Calculated properties

Compound, System, Functional, Remark, ΔH_298 with respect to the isolated reactants [kJ mol⁻¹]
the product complex of the gas-phase abstraction Pt(CH3)3Cp + F → Pt(CH2)(CH3)2Cp + HF, doublet, ωB97M-V//ωB97X-D3(BJ), not checked against measurements, -174.5
pre-reactive complex for the silylation reaction MoI4 + SiH2Cl2 → Mo(SiHCl2)I3 + HI in the gas phase, spin multiplicity 3, PBE0-D3(BJ)//ωB97X-D3(BJ), not checked against measurements, -12.5
reactant complex of the gas-phase addition W((CH3)3CN)2(N(CH3)2)2 + CH3OH → W((CH3)3CNH)((CH3)3CN)(N(CH3)2)2(CH3O), singlet state, PBE0-D3(BJ)//ωB97X-D3(BJ), not checked against measurements, -27.4
reactant complex of the gas-phase abstraction MoHCp(CO)3 + NH2 → MoCp(CO)3 + NH3, spin multiplicity 2, r²SCAN-D4//ωB97X-D3(BJ), not checked against measurements, -11.8
product complex (PC) for the ligand exchange TiH2F2(g) + SiH4(g) → TiH3F(g) + SiH3F(g), singlet state, PW6B95-D3(BJ)//ωB97X-D3(BJ), not checked against measurements, 51.3
the product complex of the gas-phase protolysis Sn(N(CH3)2)4 + N2H4 → Sn(N(CH3)2)3(NH2NH) + HN(CH3)2, singlet, r²SCAN-D4//ωB97X-D3(BJ), not checked against measurements, -46.1
product-complex minimum on the gas-phase potential energy surface for the protolysis Hf(CH3O)4 + CH3SH → Hf(CH3O)3(CH3S) + CH3OH, singlet state, r²SCAN-D4//ωB97X-D3(BJ), not checked against measurements, -14.5
intermediate (IM) formed from SiHCl3 and GeH2 en route to the insertion product GeH3SiCl3 in the gas phase, "singlet, not on the pathway, new bonds present alongside those to be cleaved", ωB97M-V//ωB97X-D3(BJ), not checked against measurements, -34.8